Computed values

Crystal	Space group	Case	Method	Remark	Result
dissociation step *COH → *OH + *C on the Si-terminated (111) facet of CoSi2	-	-	harmonic transition-state theory on rev-vdW-DF2	this method missed its lab check on barriers	log10 of the forward rate constant in s⁻¹ (200 °C) 3.0; log10 of the forward rate constant in s⁻¹ (300 °C) 4.7; log10 of the forward rate constant in s⁻¹ (400 °C) 5.9
AlH3F adsorbed on the Ir (111) facet	-	-	RPBE//rev-vdW-DF2	the same calculation in rev-vdW-DF2 missed its lab check; a bond is so stretched that an adsorbate may be little more than its pieces	formation energy (against Al(s), HF(g) and H2(g)) -4.28 eV
H2S adsorbed on bare Ru(10-10)	-	coverage 1.09 per nm², intact	RPBE	at best metastable, as a reacted form is lower in r2SCAN+rVV10	shortest bond from adsorbate S to surface Ru 2.35 Å
dimerized Ge(100)-(2×1) slab with one Ge–OH and one Ge–H bond per dimer (all Ge–OH on the same side of the row)	-	band of the symmetric C-H stretch of CH3 bonded to N (mixed with the C-H stretch of CH2 bonded to C and N; 3 modes per cell) at the reacting site after the step O-H* + Hf(NEtMe)4 → O-Hf(NEtMe)3* + HNEtMe, 1.3 nm² supercell	rev-vdW-DF2	the product may have lower forms	harmonic wavenumber (intensity-weighted mean) 2854 cm-1
gas-phase ion-pair formation e⁻ + InMe3(SMe2) → InMe2(SMe2)⁺ + CH3⁻ + e⁻	-	-	PBE0-D3(BJ)//ωB97X-D3(BJ)	not checked against measurements	thermochemical threshold energy at 0 K 7.76 eV
step in which adsorbed MoBr4 and adsorbed SiCl3 react to give adsorbed MoBr3 and adsorbed SiBrCl3 on Si-terminated tetragonal MoSi2(112)	-	-	RPBE//rev-vdW-DF2	close to its periodic image, so may depend on the cell's size; further bonds break past the saddle	activation barrier from the separately adsorbed reactants 1.83 eV
sapphire (alumina)	-	carbon–nitrogen complex (C_{O}–N_{O}), charge +2, spin 1/2, about C1 symmetry, nucleus: O with 1 C at 1.49 Å and 3 Al at 1.87 to 2.09 Å, 1.49 Å from the atom with the most spin	r²SCAN on HSE06 geometries	-	quadrupole coupling eQVzz/h of ¹⁷O -7.60 MHz; net spin on the atom (in its Voronoi cell) 0.053 electrons
low-density amorphous structure of InGaZnO4 at 5.24 grams per cubic centimetre	-	O atom (bonded to 2 In and 1 Zn; 2.83 Å from the defect) at interstitial H (charge -1; as H on metal; nearest metals In at 1.8 Å, Zn at 2.0 Å, Zn at 2.4 Å, Zn at 2.5 Å and In at 3.2 Å)	r²SCAN	such values missed their lab check; a learned potential made the glass; usually not the lowest form at this charge	quadrupole coupling C_Q of ¹⁷O 4.61 MHz; field-gradient asymmetry η 0.80
beta-silicon nitride	-	phosphorus–oxygen complex (P_{Si}–O_{i}), most stable configuration of each charge state	HSE	not checked against measurements	lowest principal value of the elastic dipole (positive if it expands the crystal) (charge -1, Fermi level at the valence band top) -5.7 eV; middle principal value of the elastic dipole (positive if it expands the crystal) (charge -1, Fermi level at the valence band top) 5.8 eV; highest principal value of the elastic dipole (positive if it expands the crystal) (charge -1, Fermi level at the valence band top) 9.0 eV
OH/IrSi(011), Si-terminated (axes b < a < c)	-	1.57 nm² surface supercell	optB88-vdW//rev-vdW-DF2	not checked against measurements; the surface itself rearranges; at best metastable in rev-vdW-DF2; lies above a mixture of thinner and denser layers in rev-vdW-DF2; may be far too high, as forms that rebuild the surface were set aside	mean formation energy per adsorbate (7.6 per nm², against H2O(g) and H2(g)) -0.97 eV
amorphous indium gallium zinc oxide with an atomic ratio of In:Ga:Zn = 3:2:1	-	In atom (bonded to 5 O; 3.68 Å from the defect) at interstitial H (charge +1; as a hydroxyl; nearest metals Ga at 2.4 Å, In at 2.6 Å, In at 2.9 Å, In at 2.9 Å and In at 3.1 Å)	r²SCAN	such values missed their lab check, which had only other elements; a learned potential made the glass; includes a lasting rearrangement of the glass	quadrupole coupling C_Q of ¹¹⁵In -403 MHz; field-gradient asymmetry η 0.20
clean monoclinic HfO2(001)	-	ordered monolayer of the thiol C12H26S (R-SH → RS* + H*, R = dodecyl, H* on a surface anion), 2.53 molecules/nm², 2 per cell	rev-vdW-DF2	includes a rearrangement of the surface	number of gauche bonds in the tails 0 per cell; mean number of bonds to the surface 1.5 per molecule; mean bond length from the molecule's S to the surface's Hf 2.65 Å
the gas-phase dissociative electron attachment e⁻ + GeMe(NH2) → Ge(NH2) + CH3⁻	-	-	B2GP-PLYP-D3(BJ)//ωB97X-D3(BJ)	not checked against measurements	thermochemical threshold energy at 0 K 2.75 eV
the reaction CH3NH* → CH2NH* + H* on Cu(111)	-	-	optB88-vdW//rev-vdW-DF2	not checked against measurements	reaction energy (each species adsorbed separately) 0.45 eV
unimolecular decomposition MoH(CO)2⁻ → CO + MoH(CO)⁻ in vacuum	-	-	ωB97M-V//ωB97X-D3(BJ)	not checked against measurements; a ground state's spin is unsure	dissociation energy at 0 K 2.12 eV
ceria (CeO2)	Fm-3m	interstitial Ru	HSE	a lower state may be missing; a charge may not be stable; this method missed its lab check on levels	zero phonon line (hole capture at charge +3) 2.10 eV; relaxation energy (hole capture at charge +3) 1.58 eV; mean phonon energy (hole capture at charge +3) 39 meV; lower bound on the Huang Rhys factor (hole capture at charge +3) 40.9; classical barrier to nonradiative capture (hole capture at charge +3) 0.04 eV